{"compound": "Pd2Al3", "space_group": "P-3m1", "system": "D513 structure, in tension along [2-1-10], other stresses relaxed", "method": "DFT (PBEsol)", "true stress at 1% tensile strain [GPa]": 1.82, "true stress at 2.5% tensile strain [GPa]": 4.43, "true stress at 5% tensile strain [GPa]": 8.44, "true stress at 7.5% tensile strain [GPa]": 12.0, "true stress at 10% tensile strain [GPa]": 15.0, "true stress at 12.5% tensile strain [GPa]": 17.4}
{"compound": "amorphous HfO2 bearing 6.7 OH groups per square nanometer", "system": "C atom (bonded to 2 H, N and C; one of 2 alike) of intact adsorbed HNEt2, adsorbed at an areal density of 0.84/nm²", "method": "HSE06 ΔSCF on r²SCAN+rVV10 geometries", "remark": "not checked against measurements; one small patch, and a learned potential made the glass", "core-level C 1s binding-energy shift (relative to C bonded to 2 H, N and C in gaseous HNEt2) [eV]": -0.84}